First-principles data

InGaNSb [R3m] by GGA-PBEsol -> mean Fermi velocity 5.282 10⁵ m/s